According to r²SCAN+rVV10//rev-vdW-DF2, SiF$_3$N(CH$_3$)$_2$ adsorbed on CoSi$_2$(110) exposing both Co and Si atoms (remark: the same calculation in rev-vdW-DF2 missed its lab check) has a surface binding energy of the adsorbate, E$_b$ (negative if bound) of -0.74 eV and an E$_{form}$ relative to CH$_4$, NH$_3$, SiH$_4$, HF and H$_2$ gases of -3.40 eV.
At the HSE06 on r²SCAN geometries level, interstitial Rh in a-SiCN:H with 21 at.% H (charge 0, mean over cells' lowest sites) (remark: not checked against measurements; the glass is a bond-switching model; the guest binds to a flaw of the glass in some cells; the glass settled further in some cells) shows a solution energy referenced to the isolated Rh atom of -4.34 eV.